Simulation summary

We ran GGA-PBEsol on BaGe₂As₂ in #105 ([001], [100] shear strain component = +3%) and found that its computed band gap is 0.0 eV.